compound; symmetry; system; theory; remark; result
CuNiF4; P21/c, No. 14; at T = 600 K; r2SCAN+U; -; "lattice thermal conductivity within one 100 nm grain (a) 3.5 W/(m K); lattice thermal conductivity within one 100 nm grain (b) 2.6 W/(m K); lattice thermal conductivity within one 100 nm grain (c) 2.4 W/(m K)"
HfZrSi2O8; I-4m2, No. 119; at T = 600 K; r²SCAN; -; "median free path (heat carriers) 28 nm; median speed (heat carriers) 3.8 km/s; median lifetime (heat carriers) 6.8 ps"
Ba2P2Se6; P21/c, No. 14; at T = 600 K; r2SCAN+rVV10; -; "median free path (heat carriers) 15 nm; median speed (heat carriers) 1.6 km/s; median lifetime (heat carriers) 7.8 ps"
K3HoSi2O7; P63/mcm, No. 193; -; r²SCAN; -; "rms displacement along one axis at 298 K (K) 0.122 Å; rms displacement along one axis at 298 K (Ho) 0.065 Å; rms displacement along one axis at 298 K (Si) 0.068 Å; rms displacement along one axis at 298 K (O) 0.106 Å"
AgAlSeS; Cc, No. 9; -; r²SCAN; signs depend on the cell's orientation; "piezoelectric stress coefficient (e11) -0.06 C/m²; piezoelectric stress coefficient (e12) 0.03 C/m²; piezoelectric stress coefficient (e13) 0.02 C/m²; piezoelectric stress coefficient (e15) -0.30 C/m²; piezoelectric stress coefficient (e24) 0.32 C/m²; piezoelectric stress coefficient (e26) 0.04 C/m²"
NdCuSb2; P4/nmm, No. 129; -; r²SCAN; -; "superconducting temperature at other mu star without 4f moments (0.10) 0.59 K; superconducting temperature at other mu star without 4f moments (0.16) 0.11 K"
LiFeAs; P4/nmm; -; r²SCAN; -; "rms displacement along one axis at 298 K (Li) 0.141 Å; rms displacement along one axis at 298 K (Fe) 0.086 Å; rms displacement along one axis at 298 K (As) 0.087 Å"
Ca5Te4Se; Immm; at 300 K; r2SCAN+rVV10; -; "lattice thermal conductivity (a) 7.2 W/(m K); lattice thermal conductivity (b) 8.1 W/(m K); lattice thermal conductivity (c) 5.7 W/(m K)"